Calculated properties

| crystal | system | functional | remark | shortest bond length between an O atom of the adsorbate and an Ti atom of the surface [Å] |
|---|---|---|---|---|
| SOCl2/NH-terminated TiN(111), NH filling the next N layer | coverage 1.08 per nm², intact | vdW-DF2 | an idealized termination; at best metastable, as a reacted form is lower in r2SCAN+rVV10; a bond of the surface opens | 1.90 |